Simulation summary

According to GGA-PBEsol, Cs2BaZn2Te4 in C2/m has a formation energy per atom of -1.0 eV per atom.

At the LDA level, NbRuCoAl in F4̄3m, #216 (remark: doubtful: it includes the strain energy of another functional's geometry) shows a formation energy per atom of -0.5 eV per atom.

At the LDA level, AuAlSnSe4 in P1 shows a formation energy per atom of -0.4 eV per atom.

At the r²SCAN level, NaGeBi in P6₃mc, #186 shows a formation energy per atom of -0.2 eV per atom.

At the r²SCAN level, MgTiN₂ in R3̄m, #166 shows a formation energy per atom of -1.6 eV per atom.

According to SevenNet-l3i5+D3(BJ) (machine-learned potential), BaCa₂GaO₄F in I4/mcm, #140 has a formation energy per atom of -2.9 eV per atom.

At the PBEsol+SOC level, TaAl₃ in Fm3̄m, #225 shows a formation energy per atom of 0.2 eV per atom. In the lab, TaAl3 (I4/mmm) shows a formation enthalpy of -26.1 kcal/mol (298 K).

At the GGA-PBEsol level, InGa₂BAs₄ in P4̄m2, #115 shows a formation energy per atom of 0.0 eV per atom.